DFT results

Al5Nb (space group C2/c) | r²SCAN | lattice constant a: 8.665 Å | lattice constant b: 5.000 Å | lattice constant c: 9.315 Å
Ni2CuIn (space group I-4m2) | r²SCAN | lattice constant a: 3.760 Å | lattice constant c: 7.323 Å | density: 9.486 g/cm³ | mean distance to the nearest neighbour: 2.624 Å | shortest distance between two atoms: 2.624 Å
Ti3Sn (space group Pm-3m), Pb substituting for Sn, 1 in 8 | r²SCAN | lattice constant a: 4.159 Å | mean distance from the doped site to its 12 nearest neighbours: 2.969 Å | change in volume per atom: 0.342 %
AlNiRuTi (space group F-43m), Cu_{Ni} defect, 1 in 8 | r²SCAN | lattice constant a: 5.968 Å | mean distance from the doped site to its 8 nearest neighbours: 2.589 Å | change in volume per atom: 0.449 %